Task: estimate the r²SCAN+rVV10 result for CoSi(100)/Bi₂Se₃O₁₀(110) (remark: this method failed a lab check: work of separation).
Answer: ideal work of separation (W_sep) 0.781 J/m2

Task: estimate the HSE06+SOC result for AlAs0.25Sb0.75/AlSb on AlSb(001).
Answer: conduction-band edge of AlSb above that of AlAs₀.₂₅Sb₀.₇₅ 0.273 eV, valence-band edge of AlAs₀.₂₅Sb₀.₇₅ above that of AlSb -0.0304 eV, calculated band gap E_g of AlAs₀.₂₅Sb₀.₇₅ 1.30 eV and calculated band gap E_g of AlSb 1.54 eV

Q: What does r²SCAN+rVV10 give for MoO₃(100)/LaN(100)?
A: The ideal work of separation (W_sep) is 1.42 J/m2, the shortest nearest-neighbor distance across the interface is 2.63 Å and the interface dipole potential step ΔV is 4.00 eV.

Task: estimate the r²SCAN+rVV10 result for Cu3Au(111) on TeO2(101) (paratellurite structure) (remark: this method failed a lab check: a work of adhesion's change between two substrates).
Answer: separation work 0.760 J/m2, work of adhesion (lesser of the work of separation and twice the metal surface energy) 0.761 J/m2 and contact angle θ 122 °

Task: estimate the r²SCAN+rVV10 result for Fm-3m Ag(111) on R-3m Ba3P2O8(0001).
Answer: shortest nearest-neighbor distance across the interface 3.17 Å and interface dipole potential step ΔV 1.76 eV

Q: What does HSE06+SOC give for the junction between GaAs and Al₀.₃₁₂₅Ga₀.₆₈₇₅As₀.₇₅Sb₀.₂₅, strained to GaAs (001)?
A: The conduction-band edge of Al₀.₃₁₂₅Ga₀.₆₈₇₅As₀.₇₅Sb₀.₂₅ above that of GaAs is 0.289 eV, the valence-band edge of GaAs above that of Al₀.₃₁₂₅Ga₀.₆₈₇₅As₀.₇₅Sb₀.₂₅ is -0.227 eV, the calculated band gap E_g of GaAs is 1.30 eV and the calculated band gap E_g of Al₀.₃₁₂₅Ga₀.₆₈₇₅As₀.₇₅Sb₀.₂₅ is 1.37 eV.

Q: What does r²SCAN+rVV10 give for Ta₂Si(101)/MgWO₄(010)?
A: The shortest nearest-neighbor distance across the interface is 2.04 Å and the interface dipole potential step ΔV is 0.521 eV.

Task: estimate the r²SCAN+rVV10 result for Ag(100)/CaHCl(001).
Answer: shortest nearest-neighbor distance across the interface 2.91 Å and interface dipole potential step ΔV 0.579 eV

Task: estimate the r2SCAN meta-GGA result for orthorhombic Fe₅Ni (Cmmm).
Answer: elastic shear modulus 78 GPa and elastic modulus (E) 205 GPa

Q: What does r²SCAN+rVV10 with HSE06 band edges give for Cr(110)/ZnWO₄(010)?
A: The electron injection barrier is 0.666 eV.

Q: What does r²SCAN+rVV10 with HSE06 band edges give for the Ti₂AlC(0001)/BaSb₂O₆(101̄1) interface (remark: this method failed a lab check: a barrier's change between two metals on one substrate)?
A: The electron injection barrier is 0.714 eV and the hole injection barrier is 4.15 eV.

Q: What does r²SCAN+rVV10 give for Ag(100)/PdSb₂(100)?
A: The ideal work of separation (W_sep) is 1.52 J/m2, the shortest nearest-neighbor distance across the interface is 2.75 Å and the Φ(Ag) − Φ(PdSb₂) is -0.323 eV.